DFT results

Compound	Symmetry	System	Method	Remark	Result
Ta-W compound Ta<sub>8</sub>W	I4/mmm	-	PBEsol	-	magnetic moment 0.00 μ_B/atom
MgNb<sub>2</sub>O<sub>6</sub> (magnesium niobium oxide)	P2<sub>1</sub>/c	(011) face	r2SCAN	-	surface energy per unit area 0.93 J/m²
I-MoCu<sub>2</sub>S<sub>4</sub>	I-42m	missing Cu atom	the study of a defect in HSE06 (with r2SCAN+rVV10's lattice and size correction)	-	E<sub>A</sub> − E<sub>VBM</sub> of the defect (HSE06) 0.33 eV; HSE06 trap depth of the deepest defect level, relative to the nearest band edge 0.33 eV
Ti-Ni-Sn compound Ti<sub>2</sub>Ni<sub>2</sub>Sn	P4<sub>2</sub>/mnm	-	r2SCAN	-	E<sub>f</sub> -0.50 eV atom⁻¹
Ta4N5	I4/m	(001) surface	r2SCAN	on (001), next to N and Ta	energy barrier for H<sub>2</sub> dissociation from the molecularly adsorbed state (r²SCAN) 0.60 eV; E<sub>a</sub>(H<sub>2</sub>(g) dissociative adsorption, r2SCAN) 0.374 eV; E<sub>ads</sub>(dissociated H<sub>2</sub>, adjacent fragments, r2SCAN) -0.31 eV; r2SCAN TS energy for H<sub>2</sub> dissociation relative to the gas-phase molecule and clean surface 0.37 eV
HgCdTe<sub>2</sub> (mercury cadmium telluride)	P-4m2	F interstitial	the study of a defect (r2SCAN+rVV10, against HSE06's band edges)	-	defect formation energy for a midgap Fermi level, minimized over the allowed atomic chemical potentials 1.01 eV; energy to form the interstitial from its elemental reservoir at a mid-gap Fermi level -2.27 eV
Y7MoNi8Bi8	F-43m	(210) surface	r2SCAN	-	surface energy per unit area 1.11 J/m²
PbIn7Ga24N32	P-43m	-	r2SCANh	-	theoretical E<sub>g</sub> 0.00 eV
Sn<sub>2</sub>Ag<sub>3</sub>Si<sub>3</sub>P<sub>6</sub>	I-43m	(110) face	HSE06, as a correction to r2SCAN+rVV10	a learned potential puts a cut that couldn't be used 0.14 J/m² lower	IP (HSE06, most stable facet) 5.13 eV; depth of the HSE06 conduction band minimum below the vacuum level 4.65 eV
K3AlSe3	P21/c	-	r2SCAN+rVV10	-	density 3.00 g/cm³; decomposition energy (negative if stable) -20 meV per atom; E<sub>coh</sub> 3.48 eV atom⁻¹
Lu<sub>8</sub>Y<sub>7</sub>FeO<sub>32</sub>	Cm	-	r2SCAN	-	atomic volume 12.3 Å³ per atom
CaBiCrO<sub>5</sub> (calcium bismuth chromium oxide)	Pbca	-	r2SCAN+U	-	density 5.42 g/cm³; decomposition energy (negative if stable) 24 meV per atom
Hf<sub>3</sub>BN<sub>2</sub>	Immm	(010) face	r2SCAN	on (010), next to B and Hf	E<sub>a</sub>(N<sub>2</sub>(g) dissociative adsorption, r2SCAN) 0.92 eV; energy barrier for N<sub>2</sub> dissociation from the molecularly adsorbed state (r²SCAN) 0.26 eV; E<sub>ads</sub>(dissociated N<sub>2</sub>, adjacent fragments, r2SCAN) -3.22 eV
SrCa5O6	C2/m	(131) surface	the study of adsorption in HSE06 (starting from r2SCAN's structures)	-	fluorine adsorption energy calculated with the HSE06 hybrid functional 1.00 eV
Ga3O3(PO4)	R3m	-	HSE06	-	electron complexity factor (HSE06) 1; smallest principal electron effective mass (HSE06) 0.35 m0; largest principal electron effective mass (HSE06) 0.38 m0; assured n-type complexity factor calculated with the HSE06 hybrid functional 1; assured electron density-of-states effective mass (HSE06) 0.36 m0; min[E<sub>CB2</sub>(k) − E<sub>CB1</sub>(k)] for k near the CBM (HSE06, up to 5 eV) 4.11 eV
Sr<sub>4</sub>Bi<sub>2</sub>O (strontium bismuth oxide)	I4mm	(110) face	band alignment in G0W0 (on r2SCAN's bands)	a learned potential puts a cut that couldn't be used 0.15 J/m² lower	ionization energy (G0W0) 3.21 eV; EA (G0W0) 1.29 eV